Te2AsPSe (space group C2/m) | HSE06+D3(BJ) (remark: doubtful: it includes the strain energy of another functional's geometry) | alloy formation enthalpy from the R-3m parent compounds Te2As2Se and Te2P2Se: 9.152 meV per atom